Computed values

Within HSE06 (partly with r2SCAN force constants) + T-matrix and Boltzmann transport, a vacancy on Al's site in alpha-Al2O3 in R-3c, #167 (q = -3, defect density 1×10²⁰ cm⁻³, without phonon-carrier scattering) (remark: the same calculation in r2SCAN missed its lab check on dopants that give free carriers; the defect's scattering is probably a little low; the change in the bonds probably reaches beyond the atoms calculated; a lower structure may have been missed; this charge state may not be the stable one) is found to have a 300 K lattice thermal conductivity k⊥c of 28.0 W/(m·K) and a c-axis lattice thermal conductivity κL at 300 K of 28.7 W/(m·K).
Within LAK on r2SCAN geometries, an O atom (bonded to 3 In and 1 Ga; 3.38 Å from the defect) at interstitial H (charge -1; as H on metal; nearest metals Ga at 1.7 Å, In at 2.0 Å, In at 2.7 Å, Ga at 3.0 Å and In at 3.6 Å) in amorphous In-Ga oxide (In:Ga = 1:1) (remark: such values missed their lab check; a learned potential made the glass; usually not the lowest form at this charge) is found to have a C_Q(¹⁷O) of -0.96 MHz.
Ni_5/m-HfO2(-111) (clean surface) (most stable flat-lying geometry) was studied in r2SCAN+rVV10, where its smallest Ni-Ni separation within the cluster equals 2.24 Å, its nearest-neighbor distance to a surface O atom equals 1.87 Å, its sum of the Bader charges of the cluster atoms equals 0.32 e, its total Hirshfeld spin moment of the cluster equals 3.9 μ_B and its adhesion energy of the cluster to the support, without cluster relaxation energy (positive = attractive) equals 6.32 eV.
Within r2SCAN on r2SCAN+rVV10 geometries, a surface Zn atom (bonded to 2 O and 2 F, and to Cl of the adsorbate; 2.7 Å below the adsorbate-free surface's top heavy atom) beside reacted MoO2Cl2 (split into ClMoO2 (on F, O and Zn) and Cl (on Zn)) on fluorinated wurtzite ZnO(10-10), with 11.9 F per nm² (adsorbed at a surface density of 0.75 × 10¹⁴ per cm²) (remark: the surface is metastable, as it has a lower form; other products may be lower) is found to have a ground-state QTAIM charge of Zn of 1.36 e and a Bader atomic charge q(Zn) in the core-hole final state, hole charge counted of 1.95 e.
An O atom (bonded to 2 In and 2 Zn; 3.01 Å from the defect) at an O vacancy holding one H (charge +1; as H on metal; the missing O was bonded to 2 In and 2 Zn; nearest metals Zn at 1.8 Å, In at 2.2 Å, In at 2.4 Å, Zn at 2.6 Å and Zn at 3.0 Å) in amorphous indium zinc oxide with an atomic In:Zn ratio of 1:3 was studied in HSE06 on r2SCAN geometries (remark: such values missed their lab check; a learned potential made the glass; the sign means little, as η is near 1), where its C_Q(¹⁷O) equals 1.59 MHz.
Within transition-state theory on r2SCAN+rVV10, the reaction Si(nPr)(OMe)3 → Si(nPr)(OMe)2* + OMe* (Si(nPr)(OMe)3 = trimethoxy(propyl)silane) on a-MoO3 with 4.1 OH/nm² (Mo native oxide model) (1.46 nm² supercell, gas pressure 10 Pa) (remark: this method missed its lab check on sticking probabilities; from a constrained structure, not a true saddle; one patch of a glass that a learned potential made; the product can fall back, so it assumes a further step that takes 1 s; with estimated vibrations) is found to have a log10(net TOF / s⁻¹) at 150 °C, without competing reactions of -0.6, a log10(net TOF / s⁻¹) at 250 °C, without competing reactions of -3.6, a log10(net TOF / s⁻¹) at 350 °C, without competing reactions of -5.6 and a log10(net TOF / s⁻¹) at 450 °C, without competing reactions of -7.1.
the Be + Os system (two neutral atoms in free space) (lowest-energy state found, with respect to the isolated atoms) was studied in scalar-relativistic Hartree-Fock (remark: not checked against measurements; lacks spin-orbit coupling, which matters here), where its V(r = 1.3 Å) equals 10.38 eV, its V(r = 1.4 Å) equals 6.430 eV, its V(r = 1.5 Å) equals 3.896 eV, its V(r = 1.6 Å) equals 2.297 eV and its V(r = 1.8 Å) equals 0.461 eV.
Within r2SCAN, an H atom (of a hydroxyl; nearest O at 1.048 and 1.47 Å; its O has In at 2.17 Å (which has 6 O), In at 2.19 Å (3 O)) at interstitial H (charge -1; as a hydroxyl; nearest metals Ga at 2.2 Å, In at 2.6 Å, In at 2.6 Å, Zn at 2.9 Å and In at 3.4 Å) in amorphous InGaZnO4 generated with a cooling rate of 270 K/ps (remark: such values missed their lab check, which had only other elements; a learned potential made the glass; it may ionize in a larger cell; metals trap two of the electrons, and in HSE06 such forms are almost never as stable as charge +1) is found to have a ²H QCC (C_Q) of 0.106 MHz and a quadrupolar asymmetry parameter ηQ of 0.23.